We ran PBEsol ΔSCF on r²SCAN geometries on an N atom (bonded to 5 Ti at 2.04 to 2.17 Å; in the electrode's outer plane) in a stack of amorphous HfO<sub>2</sub> capacitor with TiN(001) electrodes and 5.2 excess O atoms per nm² (remark: atoms' shifts narrowly missed their lab check; one small model of the interface; the stack has a lower, rebuilt form) and found that its core-level N 1s binding energy (from the Fermi level, calibrated to one measured line) is 396.64 eV, its core-level N 1s binding-energy shift (relative to the mean line inside the electrode) is -0.86 eV, its initial-state part of the N 1s shift (relative to the mean line inside the electrode) is -0.75 eV and its final-state (screening) part of the N 1s shift (relative to the mean line inside the electrode) is -0.11 eV.